1. PbCuO₂ in P4/mmm, #123: PBEsol D(E) averaged from about 0.2 eV below to about 0.2 eV above EF 0.329 states/eV per atom, avg. Fermi velocity vF 4.777 10⁵ m/s
2. ordered Ta₀.₅Nb₀.₅W₂.₅Mo₀.₅ in R3m, #160, +1.6% biaxial strain parallel to (0001): r²SCAN+rVV10 D(E) averaged from about 0.2 eV below to about 0.2 eV above EF 0.380 states/eV per atom
3. NbSn₂S₆ in P-3m1, #164: PBEsol D(E) averaged from about 0.2 eV below to about 0.2 eV above EF 0.260 states/eV per atom
4. Ag₄CuInSn₂ in Pm, #6, -2% biaxial strain parallel to (010): PBE D(E) averaged from about 0.2 eV below to about 0.2 eV above EF 0.321 states/eV per atom, average in-plane normal stress (+ tensile, − compressive) -1.432 GPa
5. Mo3Fe3Sn2 in R-3m: LAK D(E) averaged from about 0.2 eV below to about 0.2 eV above EF 0.685 states/eV per atom, spin polarisation in the vicinity of the Fermi level -24.34 %, maximum local spin moment 2.780 μB
6. TaZr₂W₄Al in P4/mmm, #123: SCAN D(E) averaged from about 0.2 eV below to about 0.2 eV above EF 0.966 states/eV per atom
7. YSi₂ in P6/mmm, #191: PBEsol D(E) averaged from about 0.2 eV below to about 0.2 eV above EF 0.618 states/eV per atom
8. InGaNAs in R3m, #160: PBEsol (remark: doubtful) D(E) averaged from about 0.2 eV below to about 0.2 eV above EF 0.320 states/eV per atom, avg. Fermi velocity vF 3.707 10⁵ m/s
9. HfPtGe2 in Pmn21, +2% biaxial strain in the (001) plane, other dimensions held: r2SCAN D(E) averaged from about 0.2 eV below to about 0.2 eV above EF 0.360 states/eV per atom, elastic strain energy 12.36 meV/atom, average in-plane normal stress (+ tensile, − compressive) 5.487 GPa
10. TaMo₅ in Cmmm, #65, +2% biaxial strain parallel to (001): SCAN (remark: doubtful: the average over energy may be far from the value at the Fermi level itself, and can even change the other way) D(E) averaged from about 0.2 eV below to about 0.2 eV above EF 0.507 states/eV per atom
11. Ba₂PrSbO₆ in Fm-3m, #225: r2SCAN (remark: doubtful: the average over energy may be far from the value at the Fermi level itself, and can even change the other way) D(E) averaged from about 0.2 eV below to about 0.2 eV above EF 0.529 states/eV per atom
12. Ta2W3CN4 in P-6m2, +2% biaxial strain in the (11-20) plane, other dimensions held: r2SCAN D(E) averaged from about 0.2 eV below to about 0.2 eV above EF 0.359 states/eV per atom, average in-plane normal stress (+ tensile, − compressive) 16.57 GPa
13. Ba₂TiPbO₆ in P4/mmm, #123, external pressure of 5 GPa: PBE D(E) averaged from about 0.2 eV below to about 0.2 eV above EF 0.022 states/eV per atom
14. Nb₂C in P-3m1, #164, under biaxial strain of +1% in the (0001) plane, other dimensions fixed: WC D(E) averaged from about 0.2 eV below to about 0.2 eV above EF 0.496 states/eV per atom
15. FeNiSi₄ in R-3m, #166: PBE D(E) averaged from about 0.2 eV below to about 0.2 eV above EF 0.424 states/eV per atom
16. RuCoAl₂ in P4/mmm, #123: PBEsol D(E) averaged from about 0.2 eV below to about 0.2 eV above EF 0.604 states/eV per atom, avg. Fermi velocity vF 4.007 10⁵ m/s